DFT results

Formula & Method & Remark & Maximum binding energy over all sites, relative to the free atom (positive = bound) [eV] & Saddle-point energy for passing through, measured from the free-atom limit [eV] \\
\hline
single Re atom on freestanding pristine monolayer 1T-PtS2 & RPBE on r2SCAN+rVV10 geometries & the same calculation in r2SCAN+rVV10 missed its lab check; may not be converged; a second code binds it more weakly & 4.32 & -2.59 \\